Calculated properties

As3InRh4 [Imm2]
functional: linear response in r²SCAN
electron-phonon coupling λ: 0.32